First-principles data

DFT (r2SCAN) run on ScW₂CoB₃ (Cmcm) finished: average volume per atom = 10.7 A^3/atom